Q: What does rigid-ion Morse (force field) give for Ba$_2$SrTi$_3$O$_9$ (#25) (uniaxial strain ∥ [010]: +2%) (remark: doubtful; without LO-TO splitting)?
A: The highest-frequency Γ mode without LO–TO splitting is 695 cm⁻¹.

Task: estimate the PBE+D3(BJ) result for ringwoodite (Mg$_2$SiO$_4$) (+5.4% shear deformation between [001] and [110]).
Answer: min. optical phonon freq. at Γ (imag. as negative) 206.1 cm⁻¹